Mg₄SSeTe₂ in Cm
functional: SevenNet-0 (machine-learned potential)
formation energy per atom: -1.08 eV atom⁻¹